First-principles data

When ZrTiS2Se2 [P3m1] is calculated with r2SCAN+rVV10, the electron effective mass is 1.04 m_0.
When CsGaC2S6 [#148] is calculated with DFT-PBEsol, the electron effective mass is 0.60 m_0.
We ran SCAN on half-Heusler TiIrAs [F-43m] and found that its electron effective mass is 0.20 m_0.
When SnPb3Te4 [Pm-3m] is calculated with optB88-vdW, the electron effective mass is 0.12 m_0.
When Si5GeP6 [#8] is calculated with r2SCAN+D3(BJ) (remark: doubtful), the electron effective mass is 0.39 m_0.
We ran DFT (r2SCAN) on CdMg2S2Se [#160] and found that its electron effective mass is 0.21 m_0.
We ran DFT (r2SCAN) on In7P3As4 [R3m] and found that its electron effective mass is 0.03 m_0.
We ran DFT-PBEsol on InGa4N5 [#119] and found that its electron effective mass is 0.11 m_0.
When Sn2HfSiO8 [#65] is calculated with r2SCAN+rVV10, the electron effective mass is 0.32 m_0.
We ran DFT (LDA) on SrCaAuSb [F-43m] and found that its electron effective mass is 0.12 m_0.
When Cd2Mg3ZnS6 [#1] is calculated with DFT (r2SCAN), the electron effective mass is 0.24 m_0.
We ran DFT (r2SCAN) on Pb2Ge2SeSTe2 [Pm] and found that its electron effective mass is 0.34 m_0.
When LiSb3O4F2 [#38] is calculated with DFT (r2SCAN) (remark: doubtful), the electron effective mass is 0.67 m_0.
We ran BLYP on CaSc2ZrO6 [#148] and found that its electron effective mass is 1.69 m_0.
We ran DFT (r2SCAN) on InBN2 [P-4m2] and found that its electron effective mass is 0.18 m_0.
When InSbCl6 [#149] is calculated with r2SCAN+D3(BJ), the electron effective mass is 0.81 m_0.
We ran DFT (LDA) on AgCuAl2Te4 [#121] and found that its electron effective mass is 0.10 m_0.
We ran AK13 on K2Rb2SSe [#99] and found that its electron effective mass is 0.71 m_0.
We ran optB88-vdW on Cd2Sn2S3Se [#160] (remark: doubtful: the gap is so narrow that the bands may be inverted) and found that its electron effective mass is 0.19 m_0.
We ran DFT (r2SCAN) on YSc3O8 [#8] and found that its electron effective mass is 1.57 m_0.
We ran rSCAN on BiSbOS2 [#129] and found that its electron effective mass is 0.11 m_0.
We ran DFT (LDA) on AsSeCl [#156] and found that its electron effective mass is 0.26 m_0.
When ScInN2 [P4/nmm] is calculated with DFT (LDA), the electron effective mass is 0.29 m_0.
When K2MgSnSe4 [I-4] is calculated with rMGGAC, the electron effective mass is 0.48 m_0.
We ran MS-PBEl on AgScSe2 [I-42d] and found that its electron effective mass is 1.10 m_0.
When PoAlGaS4 [#82] is calculated with DFT-PBEsol, the electron effective mass is 0.35 m_0.
We ran TASK on half-Heusler NbIrSn and found that its electron effective mass is 0.26 m_0.
We ran DFT (LDA) on Ca3GeF2 [#63] (remark: doubtful) and found that its electron effective mass is 0.20 m_0.
When HgZn3SeTe3 [#25] is calculated with HISS+SOC, the electron effective mass is 0.11 m_0.
When NaSrAlH6 [#216] is calculated with DFT (LDA), the electron effective mass is 0.50 m_0.
We ran SCAN+rVV10 on LaBiO2Te [#107] and found that its electron effective mass is 0.18 m_0.
When Sr3OS2 [#164] is calculated with TM, the electron effective mass is 0.44 m_0.